{"formula": "cubic SnB₃O₆", "sg": "Pa3̄", "xc": "DFT (PBEsol)", "formation energy [eV atom⁻¹]": -2.13}
{"formula": "ζ′-Ag₂Ga", "xc": "DFT (r2SCAN)", "formation energy [eV atom⁻¹]": -0.01}
{"formula": "orthorhombic K₂Sc₁₂Ge₃PS₁₁", "sg": "Ama2", "xc": "DFT (r2SCAN)", "formation energy [eV atom⁻¹]": -1.85}
{"formula": "hexagonal ScZr₂NbN₄", "sg": "P6₃/mmc", "xc": "DFT (r2SCAN)", "formation energy [eV atom⁻¹]": -1.81}